Task: estimate the r2SCAN+rVV10 result for LiGdHg22Cd8S32 [#111].
Answer: B_0 59 GPa

Task: estimate the r2SCAN+rVV10 result for CdGaAlSe4 [I-4].
Answer: enthalpy of formation -0.8 eV/atom

Q: What does r2SCAN+U give for a (001) slab of Ca4Fe14O25 [#5]?
A: The γ_surf is 1.2 J m⁻².

Q: What does r2SCAN+U give for ZnNiPt3O8 [#166]?
A: The magnetization M is 0.0 Bohr magnetons per atom.